Simulation summary

Co (P63/mmc), free-standing 1.19 nm thick (0001) film, 6 atomic layers, with 9.6 F atoms/nm² adsorbed in an ordered layer on the top face by r2SCAN on rescaled PBEsol geometries (remark: not checked against measurements) -> [E(slab + n F) − E(slab) − (n/2) E(F2)]/n without ZPE -3.50 eV